DFT results

| compound | symmetry | case | theory | result | experiment |
|---|---|---|---|---|---|
| A15 AlV3 | - | substitutional Re impurity at the Al site, on 1 of 8 sublattice sites | r2SCAN | lattice constant a 4.779 Å; mean distance from the doped site to its 12 nearest neighbours 2.664 Å; change in volume per atom -0.229 % | - |
| Nb4Mo4O19N | I4mm | - | r2SCAN | lattice constant a 9.851 Å; lattice constant c 8.193 Å | - |
| tetragonal AlCuGa2Sr | I-4m2, #119 | substitutional Si impurity at the Ga site, on 1 of 10 sublattice sites | r2SCAN | lattice constant a 4.236 Å; lattice constant c 10.90 Å; mean distance from the doped site to its 5 nearest neighbours 2.503 Å; change in volume per atom -0.761 % | - |
| monoclinic BaCa2PtSr | P2/m, #10 | substitutional La impurity at the Ca site, on 1 of 12 sublattice sites | r2SCAN | lattice constant a 5.772 Å; lattice constant b 5.810 Å; lattice constant c 6.051 Å; mean distance from the doped site to its 2 nearest neighbours 2.833 Å; change in volume per atom 0.543 % | - |
| cubic bismuth germanate | I-43d, #220 | - | HSE06 | lattice constant a 10.60 Å | a = 10.52 Å |
| tetragonal AgCo2S4 | I4_1/amd, #141 | substitutional P impurity at the S site, on 1 of 16 sublattice sites | PBEsol | lattice constant a 6.786 Å; lattice constant c 9.585 Å; mean distance from the doped site to its 4 nearest neighbours 2.257 Å; change in volume per atom -0.026 % | - |
| tetragonal AlGa3N4 | I-42m, #121 | - | PBEsol | lattice constant a 4.470 Å; lattice constant c 8.936 Å | - |
| zinc-blende cadmium selenide | - | - | HSE06 | lattice constant a 6.144 Å; density 5.481 g/cm³; mean distance to the nearest neighbour 2.660 Å; mean distance from Cd to its 4 nearest neighbours 2.660 Å | a = 6.05 Å (sphalerite, 298 K), density = 5.655 g/cm³ (zincblende, 300 K) |